Calculations on MgLu2Ag [Fm-3m] with HSE yield an elastic stiffness c44 of 43.29 GPa, a ν (Hill average) of 0.273, an aggregate compressional wave velocity V_P of 3.440 km/s, a polycrystalline transverse sound velocity of 1.923 km/s and a Debye temperature Θ_D from the average sound velocity of 219.8 K.

With PET-OMat-S (machine-learned potential), we obtain for Ti4NiPd [P4/mmm] an elastic stiffness c44 of 78.10 GPa, a ν (Hill average) of 0.343, an aggregate compressional wave velocity V_P of 5.573 km/s, a polycrystalline transverse sound velocity of 2.728 km/s and a Debye temperature Θ_D from the average sound velocity of 366.5 K.

Calculations on ordered CdS0.5Se0.25Te0.25 [P-4m2] with Stillinger-Weber (force field) yield an elastic stiffness c44 of 36.11 GPa, a ν (Hill average) of 0.259, an aggregate compressional wave velocity V_P of 4.164 km/s, a polycrystalline transverse sound velocity of 2.375 km/s and a Debye temperature Θ_D from the average sound velocity of 259.9 K.

Calculations on TiVRu2Si4 [P4/mmm] with r²SCAN yield an elastic stiffness c44 of 36.95 GPa, a ν (Hill average) of 0.379, an aggregate compressional wave velocity V_P of 6.481 km/s, a polycrystalline transverse sound velocity of 2.858 km/s and a Debye temperature Θ_D from the average sound velocity of 408.9 K.

With LDA+SOC, we obtain for SrCaSb [I4/mmm] an elastic stiffness c44 of 22.72 GPa, a ν (Hill average) of 0.213, an aggregate compressional wave velocity V_P of 4.134 km/s, a polycrystalline transverse sound velocity of 2.497 km/s and a Debye temperature Θ_D from the average sound velocity of 259.2 K.

Calculations on Ta3MoV2C6 [P4mm] with PET-OMat-S (machine-learned potential) yield an elastic stiffness c44 of 139.3 GPa, a ν (Hill average) of 0.258, an aggregate compressional wave velocity V_P of 7.032 km/s, a polycrystalline transverse sound velocity of 4.016 km/s and a Debye temperature Θ_D from the average sound velocity of 607.0 K.

With MACE-MPA-0 (machine-learned potential), we obtain for Ti2PtCuAl2 [P-6m2] an elastic stiffness c44 of 40.87 GPa, a ν (Hill average) of 0.316, an aggregate compressional wave velocity V_P of 5.307 km/s, a polycrystalline transverse sound velocity of 2.755 km/s and a Debye temperature Θ_D from the average sound velocity of 372.1 K.

Calculations on In4P2AsSb [I-4] with GGA-PBEsol yield an elastic stiffness c44 of 35.96 GPa, a ν (Hill average) of 0.294, an estimated Vickers hardness (empirical correlation) of 4.078 GPa, an aggregate compressional wave velocity V_P of 4.183 km/s, a polycrystalline transverse sound velocity of 2.260 km/s and a Debye temperature Θ_D from the average sound velocity of 246.8 K.

With SevenNet-0 (machine-learned potential), we obtain for Hf2VAu [P4/mmm] an elastic stiffness c44 of 31.08 GPa, a ν (Hill average) of 0.394, an aggregate compressional wave velocity V_P of 3.752 km/s, a polycrystalline transverse sound velocity of 1.568 km/s and a Debye temperature Θ_D from the average sound velocity of 198.6 K.

Calculations on TaRuCu [I4mm] with PET-MAD-S 1.6 (machine-learned potential) yield an elastic stiffness c44 of 89.69 GPa and a ν (Hill average) of 0.344.

Calculations on CdIn4Sb4S [R3m] with PET-OMat-S (machine-learned potential) yield an elastic stiffness c44 of 13.72 GPa, a ν (Hill average) of 0.323, an aggregate compressional wave velocity V_P of 3.394 km/s, a polycrystalline transverse sound velocity of 1.736 km/s and a Debye temperature Θ_D from the average sound velocity of 177.5 K.

With GAM, we obtain for KAg3TiSe4 [P-43m] an elastic stiffness c44 of 2.86 GPa and a ν (Hill average) of 0.401.

With PET-OMat-S (machine-learned potential), we obtain for Na2Ta2SeS3 [P3m1] an elastic stiffness c44 of 39.12 GPa, a ν (Hill average) of 0.258, an aggregate compressional wave velocity V_P of 4.572 km/s, a polycrystalline transverse sound velocity of 2.610 km/s and a Debye temperature Θ_D from the average sound velocity of 325.9 K.

With PET-MAD-S 1.6+D3(BJ) (machine-learned potential), we obtain for ordered Cs0.5Rb0.5Cl [P4/mmm] an elastic stiffness c44 of 7.59 GPa, a ν (Hill average) of 0.259, an aggregate compressional wave velocity V_P of 3.026 km/s, a polycrystalline transverse sound velocity of 1.725 km/s and a Debye temperature Θ_D from the average sound velocity of 179.6 K.

Calculations on NaLaTe2 [R-3m] with PET-OMat-S+D3(BJ) (machine-learned potential) yield an elastic stiffness c44 of 19.34 GPa, a ν (Hill average) of 0.268, an aggregate compressional wave velocity V_P of 3.249 km/s, a polycrystalline transverse sound velocity of 1.829 km/s and a Debye temperature Θ_D from the average sound velocity of 188.8 K.

With GGA-PBEsol, we obtain for LiCu2SbS4 [I-4] an elastic stiffness c44 of 31.94 GPa, a ν (Hill average) of 0.328, an aggregate compressional wave velocity V_P of 4.702 km/s, a polycrystalline transverse sound velocity of 2.378 km/s and a Debye temperature Θ_D from the average sound velocity of 294.8 K.

Calculations on Hg2Zn3S2Se3 [R3m] with PET-OMAD-S (machine-learned potential) yield an elastic stiffness c44 of 19.40 GPa, a ν (Hill average) of 0.341, an aggregate compressional wave velocity V_P of 3.733 km/s, a polycrystalline transverse sound velocity of 1.835 km/s and a Debye temperature Θ_D from the average sound velocity of 214.3 K.

Calculations on La2Pd2GeAs [P-6m2] with PET-OMAD-S (machine-learned potential) yield an elastic stiffness c44 of 29.35 GPa, a ν (Hill average) of 0.357, an aggregate compressional wave velocity V_P of 4.008 km/s, a polycrystalline transverse sound velocity of 1.888 km/s and a Debye temperature Θ_D from the average sound velocity of 226.0 K.

With PET-OMat-S (machine-learned potential), we obtain for HfTaNi2Ge4 [P4mm] an elastic stiffness c44 of 87.57 GPa, a ν (Hill average) of 0.299, an aggregate compressional wave velocity V_P of 4.763 km/s, a polycrystalline transverse sound velocity of 2.551 km/s and a Debye temperature Θ_D from the average sound velocity of 340.4 K.

With HSE, we obtain for ordered In0.6Al0.4As0.8Sb0.2 [R3m] an elastic stiffness c44 of 27.62 GPa, a ν (Hill average) of 0.274, an estimated Vickers hardness (empirical correlation) of 4.786 GPa, an aggregate compressional wave velocity V_P of 4.524 km/s, a polycrystalline transverse sound velocity of 2.525 km/s and a Debye temperature Θ_D from the average sound velocity of 277.7 K.

With MACE-MPA-0 (machine-learned potential), we obtain for RhCuAl6 [P4/mmm] an elastic stiffness c44 of 32.59 GPa, a ν (Hill average) of 0.363, an aggregate compressional wave velocity V_P of 5.913 km/s, a polycrystalline transverse sound velocity of 2.744 km/s and a Debye temperature Θ_D from the average sound velocity of 376.9 K.

With GGA-PBEsol, we obtain for RbCdSb [P6_3/mmc] an elastic stiffness c44 of 10.33 GPa, a ν (Hill average) of 0.235, an aggregate compressional wave velocity V_P of 2.976 km/s, a polycrystalline transverse sound velocity of 1.752 km/s and a Debye temperature Θ_D from the average sound velocity of 174.8 K.

With PET-OMat-S (machine-learned potential), we obtain for ScInAl2N4 [P-4m2] an elastic stiffness c44 of 85.15 GPa, a ν (Hill average) of 0.307, an aggregate compressional wave velocity V_P of 7.535 km/s, a polycrystalline transverse sound velocity of 3.976 km/s and a Debye temperature Θ_D from the average sound velocity of 565.1 K.

With PET-OMat-S+D3(BJ) (machine-learned potential), we obtain for In2PbBr6 [R3] an elastic stiffness c44 of 5.24 GPa and a ν (Hill average) of 0.267.